Simulation summary

With mBJ, we obtain for InN [F-43m, No. 216] (+0.8% biaxial strain in the (001) plane) a calculated electronic band gap of 0.54 eV. Experiment gives unstrained InN (zincblende, F-43m) a band gap of 0.61 eV (direct).
With PBEsol, we obtain for BaPtAuIn [R3m, No. 160] a Θ<sub>D</sub> (elastic) of 172.3 K.